Simulation summary

| formula | symmetry | case | theory | remark | result |
|---|---|---|---|---|---|
| Mg3TiTa3N8 | R-3m | neutral N vacancy (6-fold site), 30-atom cell, from the pure elements | OFR2 | doubtful: it includes the strain energy of another functional's geometry | formation energy 3.80 eV |
| Ti4Co7Ge3Si3 | R3m | Cu_Co (12-fold site), sublattice concentration 1/14 | r²SCAN | - | energy of substitution 0.91 eV |
| NbPd2(1 1 0) | I4/mmm | film thickness 4.7 Å | optB88-vdW | - | density of states within about 0.2 eV of the Fermi energy 0.967 states/eV per atom |
| AuCuSn2 | P-3m1 | - | PET-OMAD-S (machine-learned potential) | - | lowest Γ-point phonon frequency excluding acoustic modes (imaginary reported as negative) 34.96 cm⁻¹ |
| FeIrB | - | (100) film, about 8 Å thick (on the ordered crystal's own axes) | GGA-PBEsol | - | work function φ 4.97 eV |
| Bi5S7 | C2/m | V_S× (site 3 of 4), 36-atom simulation cell | r²SCAN | - | density of states within about 0.4 eV of the Fermi energy 0.199 states/eV per atom |
| Pd16AgAu | C2/m | - | r²SCAN | - | volume 15.2 A^3/atom |
| Au2Sb(0001) | P6_3/mmc | film thickness 4.3 Å | rVV10 | - | computed bandgap 0.00 eV |